Calculated properties

According to r²SCAN+rVV10 on rescaled rev-vdW-DF2 geometries, Zn in place of one Ir atom 2.2 Å below the Ir(111) surface (remark: the same calculation in rev-vdW-DF2 missed its lab check on pure metals) has an E_f(Zn_Ir) with respect to solid Zn and Ir of -0.43 eV and a segregation energy E_seg with respect to the same type of site at a depth of 4.4 Å (negative if this site is favoured) of -0.48 eV. According to BEEF-vdW on rescaled rev-vdW-DF2 geometries, Pt_Si in CoSi(100) (Co/Si-terminated, site depth 3.0 Å) (remark: the same calculation in rev-vdW-DF2 missed its lab check on pure metals; the clean slab may be magnetic) has an E_f(Pt_Si) with respect to solid Pt and Si of 2.14 eV. According to r²SCAN+rVV10 on rescaled rev-vdW-DF2 geometries, Si-terminated tetragonal WSi2(112) with one W atom 5.1 Å below the surface replaced by Hf (remark: the same calculation in rev-vdW-DF2 missed its lab check on pure metals) has an E_f(Hf_W) with respect to solid Hf and W of 0.50 eV. At the rev-vdW-DF2 level, Ga_Rh in RhSi(011) (structure type MnP, Si termination, depth 0.5 Å) (axes b < a < c, Ga relaxes off the site) (remark: this method missed its lab check on pure metals) shows a formation energy of substitutional Ga at the Rh site relative to GaH3(g) − 3/2 H2(g) and Rh(s) of -0.21 eV. According to BEEF-vdW on rescaled rev-vdW-DF2 geometries, the Cl_Pd defect 4.5 Å below the Pd(111) surface (remark: the same calculation in rev-vdW-DF2 missed its lab check on pure metals) has a Cl_Pd defect formation energy with chemical potentials fixed by gas-phase HCl minus ½ H2 for Cl and the elemental solid for Pd of 2.04 eV. According to rev-vdW-DF2, substitutional Ni on one Si site 1.9 Å below the Si-terminated PtSi(011) surface (axes b < a < c) (remark: this method missed its lab check on pure metals; metastable, as a structure with a displaced host atom lies lower) has a Ni-for-Si replacement energy (reference states: ferromagnetic solid for Ni, elemental solid for Si) of 1.09 eV and a segregation energy E_seg with respect to the same type of site at a depth of 5.1 Å (negative if this site is favoured) of 0.13 eV. According to rev-vdW-DF2, substitutional Pt at a lattice site 0.8 Å below the stepped Ru(10-15) surface (remark: this method missed its lab check on pure metals) has an E_f(Pt_Ru) with respect to solid Pt and Ru of -0.51 eV and a segregation energy E_seg with respect to the same type of site at a depth of 3.9 Å (negative if this site is favoured) of -0.50 eV. At the RPBE on rescaled rev-vdW-DF2 geometries level, Ru_Ni in δ-Ni2Si(100) (Ni-terminated, 3.8 Å below the surface) (axes b < a < c) (remark: the same calculation in rev-vdW-DF2 missed its lab check on pure metals; the clean slab may be magnetic) shows an energy to replace one nickel atom with ruthenium, using solid ruthenium and ferromagnetic solid nickel as reservoirs of 0.34 eV. At the RPBE on rescaled rev-vdW-DF2 geometries level, the B_W defect 2.2 Å below the W(110) surface (B relaxes off the site) (remark: the same calculation in rev-vdW-DF2 missed its lab check on pure metals) shows a formation energy of substitutional B at the W site relative to BH3(g) − 3/2 H2(g) and W(s) of 1.66 eV and a segregation energy E_seg with respect to the same type of site at a depth of 4.4 Å (negative if this site is favoured) of -0.06 eV. At the RPBE on rescaled rev-vdW-DF2 geometries level, one As atom replacing one Si atom 3.1 Å under the Si-terminated (111) face of TiSi2 in the C54 structure (axes a < b < c) (remark: the same calculation in rev-vdW-DF2 missed its lab check on pure metals; the clean surface is partly reconstructed) shows a formation energy of substitutional As at the Si site relative to AsH3(g) − 3/2 H2(g) and Si(s) of -0.14 eV and a segregation energy E_seg with respect to the same type of site at a depth of 4.4 Å (negative if this site is favoured) of 0.04 eV. According to BEEF-vdW on rescaled rev-vdW-DF2 geometries, Ta in place of one Ru atom 4.3 Å below the Al-terminated RuAl(100) surface (remark: the same calculation in rev-vdW-DF2 missed its lab check on pure metals) has an E_f(Ta_Ru) with respect to solid Ta and Ru of 0.50 eV. According to BEEF-vdW on rescaled rev-vdW-DF2 geometries, Sn in place of one Ti atom 1.3 Å below the Al-terminated Al3Ti(110) surface (Sn relaxes off the site) (remark: the same calculation in rev-vdW-DF2 missed its lab check on pure metals) has a substitutional defect formation energy with chemical potentials from solid α-Sn and solid Ti of 1.74 eV and a segregation energy E_seg with respect to the same type of site at a depth of 4.0 Å (negative if this site is favoured) of -0.73 eV. At the rev-vdW-DF2 level, P_Ti in TiSi(210) (Si/Ti-terminated, site depth 0.4 Å) (axes b < c < a) (remark: this method missed its lab check on pure metals) shows a formation energy of substitutional P at the Ti site relative to PH3(g) − 3/2 H2(g) and Ti(s) of 1.44 eV and a segregation energy E_seg with respect to the same type of site at a depth of 5.1 Å (negative if this site is favoured) of -1.73 eV. At the BEEF-vdW on rescaled rev-vdW-DF2 geometries level, the As_Rh defect 3.7 Å below the Rh(100) surface (remark: the same calculation in rev-vdW-DF2 missed its lab check on pure metals) shows a formation energy of substitutional As at the Rh site relative to AsH3(g) − 3/2 H2(g) and Rh(s) of -0.77 eV. According to BEEF-vdW on rescaled rev-vdW-DF2 geometries, the I_Al defect 2.4 Å below the Al(111) surface (I relaxes off the site) (remark: the same calculation in rev-vdW-DF2 missed its lab check on pure metals; in this small cell a structure with slid planes lies lower) has an I_Al defect formation energy with chemical potentials fixed by gas-phase HI minus ½ H2 for I and the elemental solid for Al of 2.33 eV and a segregation energy E_seg with respect to the same type of site at a depth of 4.7 Å (negative if this site is favoured) of -0.41 eV. At the r²SCAN+rVV10 on rescaled rev-vdW-DF2 geometries level, substitutional C on one Si site 0.4 Å below the Si-terminated ZrSi2(021) surface (axes c < a < b, C relaxes off the site) (remark: the same calculation in rev-vdW-DF2 missed its lab check on pure metals; metastable, as the impurity lies lower away from the site) shows a substitution energy of C for Si (C referenced to gas-phase CH4 minus 2 H2, Si to solid Si) of 3.44 eV and a segregation energy E_seg with respect to the same type of site at a depth of 5.3 Å (negative if this site is favoured) of -1.09 eV. At the r²SCAN+rVV10 on rescaled rev-vdW-DF2 geometries level, Cl_Sc in Al3Sc(111) (Al/Sc-terminated, site depth 0.2 Å) (Cl relaxes off the site) (remark: the same calculation in rev-vdW-DF2 missed its lab check on pure metals) shows a Cl_Sc defect formation energy with chemical potentials fixed by gas-phase HCl minus ½ H2 for Cl and the elemental solid for Sc of 0.85 eV and a segregation energy E_seg with respect to the same type of site at a depth of 4.9 Å (negative if this site is favoured) of -3.81 eV. At the rev-vdW-DF2 level, substitutional Ge at a lattice site 4.0 Å below the ferromagnetic Co(0001) surface (remark: this method missed its lab check on pure metals) shows an energy to replace one cobalt atom with germanium, using solid germanium and ferromagnetic solid cobalt as reservoirs of -0.25 eV. According to RPBE on rescaled rev-vdW-DF2 geometries, substitutional Ga at the Ru site 2.2 Å below the Ru/Si-terminated (110) surface of CsCl-type RuSi (remark: the same calculation in rev-vdW-DF2 missed its lab check on pure metals) has a formation energy of substitutional Ga at the Ru site relative to GaH3(g) − 3/2 H2(g) and Ru(s) of 1.24 eV and a segregation energy E_seg with respect to the same type of site at a depth of 4.2 Å (negative if this site is favoured) of -0.79 eV. According to r²SCAN+rVV10 on rescaled rev-vdW-DF2 geometries, the Sc_Mo defect 4.4 Å below the Mo(110) surface (remark: the same calculation in rev-vdW-DF2 missed its lab check on pure metals) has an E_f(Sc_Mo) with respect to solid Sc and Mo of -0.14 eV. According to BEEF-vdW on rescaled rev-vdW-DF2 geometries, C in place of one Ta atom 0.6 Å below the N-terminated ε-TaN(10-11) surface (C relaxes off the site) (remark: the same calculation in rev-vdW-DF2 missed its lab check on pure metals) has a substitution energy of C for Ta (C referenced to gas-phase CH4 minus 2 H2, Ta to solid Ta) of 3.46 eV. According to r²SCAN+rVV10 on rescaled rev-vdW-DF2 geometries, F_Si in CoSi2(110) (Co/Si-terminated, site depth 1.9 Å) (remark: the same calculation in rev-vdW-DF2 missed its lab check on pure metals; metastable, as the impurity lies over 1 eV lower away from the site) has a F_Si defect formation energy with chemical potentials fixed by gas-phase HF minus ½ H2 for F and the elemental solid for Si of 3.46 eV and a segregation energy E_seg with respect to the same type of site at a depth of 3.8 Å (negative if this site is favoured) of 0.34 eV. According to rev-vdW-DF2, the Si-terminated (112) slab of tetragonal MoSi2 with Ru substituted at one Si site 0.5 Å below the surface (remark: this method missed its lab check on pure metals; metastable, as a structure with a displaced host atom lies lower) has an E_f(Ru_Si) with respect to solid Ru and Si of 0.95 eV and a segregation energy E_seg with respect to the same type of site at a depth of 4.4 Å (negative if this site is favoured) of -1.58 eV. At the RPBE on rescaled rev-vdW-DF2 geometries level, substitutional W on one Si site 1.4 Å below the Si-terminated NiSi2(111) surface (remark: the same calculation in rev-vdW-DF2 missed its lab check on pure metals) shows an E_f(W_Si) with respect to solid W and Si of 1.62 eV and a segregation energy E_seg with respect to the same type of site at a depth of 4.6 Å (negative if this site is favoured) of 0.28 eV.